At the r²SCAN level, Zn2SnSiO6 (Cm) (remark: doubtful: it includes the strain energy of another functional's geometry) shows a ZnSnO3–ZnSiO3 mixing energy (C2/m endmembers as reference) of 71.96 meV/atom.